Compound  Space group  Case  Functional  Strain normal to the (110) plane [%]
Mn2AuIn  P4/mmm  +2% biaxial strain in the (110) plane  GGA-PBE  -1.123
TlSe-type In₀.₅Ga₀.₅Se  -  +0.75% isotropic strain within the (110) plane  r²SCAN  -0.626